Simulation summary

Compound & Symmetry & Case & Theory & V/N [Å3/atom] \\
\hline
trigonal ordered In$_{0.5}$Al$_{0.5}$P$_{0.5}$As$_{0.5}$ & P3m1, #156 & uniaxial [1$\bar{1}$00] strain of +3% & HSE06 hybrid DFT & 24.5 \\
monoclinic In$_{4}$SiO$_{8}$ & C2/m, #12 & at 8 GPa & PET-OMAD-S (machine-learned potential) & 11.9 \\
tetragonal HgPb$_{4}$S$_{3}$Se$_{2}$ & I4/mmm, #139 & - & LAK & 29.4 \\
rhombohedral Ga$_{3}$Al$_{4}$P$_{6}$As & R3m, #160 & - & r2SCAN meta-GGA & 20.7 \\
tetragonal YbFe$_{2}$Ge$_{2}$ & I4/mmm, #139 & spin-restricted & DFT (PBEsol) & 15.4 \\
monoclinic C$_{6}$H$_{4}$ClNO & P2$_{1}$, #4 & +1% equibiaxial strain in (100) & r2SCAN+D4 & 11.8 \\
Zr2Co3Ni & R-3m & +1.5% biaxial strain in the (10-10) plane & r2SCAN meta-GGA & 13.7 \\
rhombohedral HgGa$_{4}$As$_{4}$S & R3m, #160 & -2.4% equibiaxial strain in (10$\bar{1}$0) & PET-OMat-S (machine-learned potential) & 23.6 \\